Formula  Symmetry  System  Theory  Remark  Result
LaScS3  Pnma, No. 62  holes in the valence band  HSE06+SOC  -  maximum power factor divided by relaxation time at 300 K 5.5 ×10¹⁰ W/(m K² s); maximum power factor divided by relaxation time at 600 K 17 ×10¹⁰ W/(m K² s); maximum power factor divided by relaxation time at 900 K 29 ×10¹⁰ W/(m K² s)
SrCaSn2Te4  P2/m, No. 10  CB electrons  r2SCAN+SOC  -  peak τ-scaled power factor σS²/τ at 300 K under the constraint abs(S) ≥ 100 μV K⁻¹ 3.7 ×10¹⁰ W/(m K² s); peak τ-scaled power factor σS²/τ at 600 K under the constraint abs(S) ≥ 100 μV K⁻¹ 29 ×10¹⁰ W/(m K² s)
SrTeSe2  Pm, No. 6  holes in the valence band  r2SCAN+SOC  The undoped crystal's own electrons and holes change the coefficient by 10 μV/K or more up to 10¹⁸ per cm³ at 600 K and up to 10¹⁹ at 900 K, and the second set's often at heavier doping and lower temperature too. Those values, of which some even have their sign reversed, hang on the gap, and on giving electrons and holes the same relaxation time. r2SCAN usually makes a gap too narrow. HSE06 gives these bands a gap of 0.78 eV  maximum power factor divided by relaxation time at 300 K 5.4 ×10¹⁰ W/(m K² s); maximum power factor divided by relaxation time at 600 K 16 ×10¹⁰ W/(m K² s); maximum power factor divided by relaxation time at 900 K 23 ×10¹⁰ W/(m K² s)
Ca3As2P  P-62m, No. 189  holes in the valence band  r2SCAN+SOC  The undoped crystal's own electrons and holes change the coefficient by 10 μV/K or more up to 10¹⁹ per cm³ at 300 K, up to 10²⁰ at 600 K and up to 10²⁰ at 900 K, and the second set's often at heavier doping and lower temperature too. Those values, of which some even have their sign reversed, hang on the gap, and on giving electrons and holes the same relaxation time. r2SCAN usually makes a gap too narrow. HSE06 gives these bands a gap of 0.37 eV  peak τ-scaled power factor σS²/τ at 300 K under the constraint abs(S) ≥ 100 μV K⁻¹ 3.4 ×10¹⁰ W/(m K² s); peak τ-scaled power factor σS²/τ at 600 K under the constraint abs(S) ≥ 100 μV K⁻¹ 13 ×10¹⁰ W/(m K² s)
RbSn2Cl5  I4/mcm, No. 140  CB electrons  HSE06+SOC  -  maximum power factor divided by relaxation time at 300 K 19 ×10¹⁰ W/(m K² s); maximum power factor divided by relaxation time at 600 K 39 ×10¹⁰ W/(m K² s); maximum power factor divided by relaxation time at 900 K 56 ×10¹⁰ W/(m K² s)
RhTeCl  C2/m, No. 12  holes in the valence band  HSE06+SOC  -  maximum power factor divided by relaxation time at 300 K 15 ×10¹⁰ W/(m K² s); maximum power factor divided by relaxation time at 600 K 35 ×10¹⁰ W/(m K² s); maximum power factor divided by relaxation time at 900 K 47 ×10¹⁰ W/(m K² s)
Ca3WO6  R-3, No. 148  CB electrons  HSE06+SOC  -  maximum power factor divided by relaxation time at 300 K 11 ×10¹⁰ W/(m K² s); maximum power factor divided by relaxation time at 600 K 11 ×10¹⁰ W/(m K² s); maximum power factor divided by relaxation time at 900 K 10 ×10¹⁰ W/(m K² s)
Ca2Bi2O2Se3  C2/m, No. 12  CB electrons  r2SCAN+SOC  The undoped crystal's own electrons and holes change the coefficient by 10 μV/K or more up to 10¹⁹ per cm³ at 900 K, and the second set's often at heavier doping and lower temperature too. Those values hang on the gap, and on giving electrons and holes the same relaxation time. r2SCAN usually makes a gap too narrow. HSE06 gives these bands a gap of 0.97 eV  maximum power factor divided by relaxation time at 300 K 22 ×10¹⁰ W/(m K² s); maximum power factor divided by relaxation time at 600 K 50 ×10¹⁰ W/(m K² s); maximum power factor divided by relaxation time at 900 K 65 ×10¹⁰ W/(m K² s)
CaGe3S4  Cmcm, No. 63  holes in the valence band  HSE06+SOC  -  maximum power factor divided by relaxation time at 300 K 2.5 ×10¹⁰ W/(m K² s); maximum power factor divided by relaxation time at 600 K 11 ×10¹⁰ W/(m K² s); maximum power factor divided by relaxation time at 900 K 26 ×10¹⁰ W/(m K² s)
NbPtGa  F-43m, No. 216  CB electrons  HSE06+SOC  -  maximum power factor divided by relaxation time at 300 K 7.7 ×10¹⁰ W/(m K² s); maximum power factor divided by relaxation time at 600 K 20 ×10¹⁰ W/(m K² s); maximum power factor divided by relaxation time at 900 K 45 ×10¹⁰ W/(m K² s)
CdZnTe2  R3m, No. 160  holes in the valence band  HSE06+SOC  -  maximum power factor divided by relaxation time at 300 K 5.1 ×10¹⁰ W/(m K² s); maximum power factor divided by relaxation time at 600 K 16 ×10¹⁰ W/(m K² s); maximum power factor divided by relaxation time at 900 K 29 ×10¹⁰ W/(m K² s)
rock-salt MgS  -  CB electrons  HSE06+SOC  -  maximum power factor divided by relaxation time at 300 K 7.5 ×10¹⁰ W/(m K² s); maximum power factor divided by relaxation time at 600 K 21 ×10¹⁰ W/(m K² s); maximum power factor divided by relaxation time at 900 K 38 ×10¹⁰ W/(m K² s)
PdTeI2  P-1, No. 2  CB electrons  HSE06+SOC  -  peak τ-scaled power factor σS²/τ at 300 K under the constraint abs(S) ≥ 100 μV K⁻¹ 5.9 ×10¹⁰ W/(m K² s); peak τ-scaled power factor σS²/τ at 600 K under the constraint abs(S) ≥ 100 μV K⁻¹ 26 ×10¹⁰ W/(m K² s)
BaSrTiO4  I4mm, No. 107  holes in the valence band  HSE06+SOC  -  maximum power factor divided by relaxation time at 300 K 28 ×10¹⁰ W/(m K² s); maximum power factor divided by relaxation time at 600 K 46 ×10¹⁰ W/(m K² s); maximum power factor divided by relaxation time at 900 K 51 ×10¹⁰ W/(m K² s)
CdBeS2  Pmc21  holes  HSE06+SOC  -  maximum power factor divided by relaxation time at 300 K 5.7 ×10¹⁰ W/(m K² s); maximum power factor divided by relaxation time at 600 K 17 ×10¹⁰ W/(m K² s); maximum power factor divided by relaxation time at 900 K 34 ×10¹⁰ W/(m K² s)
C6H8Cl2N2O2Zn  Pc, No. 7  CB electrons  r2SCAN+SOC  The electrons are so heavy that they may hop rather than move in bands, which the calculation assumes  maximum power factor divided by relaxation time at 300 K 3.4 ×10¹⁰ W/(m K² s); maximum power factor divided by relaxation time at 600 K 2.6 ×10¹⁰ W/(m K² s); maximum power factor divided by relaxation time at 900 K 2.3 ×10¹⁰ W/(m K² s)
La3Au3Bi4  I-43d, No. 220  CB electrons  r2SCAN+SOC  The undoped crystal's own electrons and holes change the coefficient by 10 μV/K or more up to 10¹⁹ per cm³ at 600 K and up to 10²⁰ at 900 K, and the second set's often at heavier doping and lower temperature too. Those values hang on the gap, and on giving electrons and holes the same relaxation time. r2SCAN usually makes a gap too narrow. HSE06 gives these bands a gap of 0.49 eV  maximum power factor divided by relaxation time at 300 K 13 ×10¹⁰ W/(m K² s); maximum power factor divided by relaxation time at 600 K 34 ×10¹⁰ W/(m K² s); maximum power factor divided by relaxation time at 900 K 45 ×10¹⁰ W/(m K² s)
BaSr2As2  P-3m1  electrons  HSE06+SOC  -  maximum power factor divided by relaxation time at 300 K 11 ×10¹⁰ W/(m K² s); maximum power factor divided by relaxation time at 600 K 31 ×10¹⁰ W/(m K² s); maximum power factor divided by relaxation time at 900 K 49 ×10¹⁰ W/(m K² s)
BaCa6V4O17  R-3m, No. 166  holes in the valence band  r2SCAN+SOC  The holes are so heavy that they may hop rather than move in bands, which the calculation assumes  maximum power factor divided by relaxation time at 300 K 1.1 ×10¹⁰ W/(m K² s); maximum power factor divided by relaxation time at 600 K 0.63 ×10¹⁰ W/(m K² s); maximum power factor divided by relaxation time at 900 K 0.46 ×10¹⁰ W/(m K² s)
Bi2OF4  C2/c  holes  r2SCAN+SOC  -  maximum power factor divided by relaxation time at 300 K 11 ×10¹⁰ W/(m K² s); maximum power factor divided by relaxation time at 600 K 16 ×10¹⁰ W/(m K² s); maximum power factor divided by relaxation time at 900 K 18 ×10¹⁰ W/(m K² s)
AgAlP2Se6  C2, No. 5  holes in the valence band  HSE06+SOC  -  maximum power factor divided by relaxation time at 300 K 13 ×10¹⁰ W/(m K² s); maximum power factor divided by relaxation time at 600 K 23 ×10¹⁰ W/(m K² s); maximum power factor divided by relaxation time at 900 K 28 ×10¹⁰ W/(m K² s)
NdAgPb  P63mc  electrons  HSE06  -  maximum power factor divided by relaxation time at 300 K 2.4 ×10¹⁰ W/(m K² s); maximum power factor divided by relaxation time at 600 K 8.3 ×10¹⁰ W/(m K² s); maximum power factor divided by relaxation time at 900 K 14 ×10¹⁰ W/(m K² s)
KSb2  C2/m, No. 12  CB electrons  HSE06+SOC  -  peak τ-scaled power factor σS²/τ at 300 K under the constraint abs(S) ≥ 100 μV K⁻¹ 3.7 ×10¹⁰ W/(m K² s); peak τ-scaled power factor σS²/τ at 600 K under the constraint abs(S) ≥ 100 μV K⁻¹ 28 ×10¹⁰ W/(m K² s)
MgCdO2  R-3m  holes  HSE06+SOC  -  maximum power factor divided by relaxation time at 300 K 83 ×10¹⁰ W/(m K² s); maximum power factor divided by relaxation time at 600 K 140 ×10¹⁰ W/(m K² s); maximum power factor divided by relaxation time at 900 K 170 ×10¹⁰ W/(m K² s)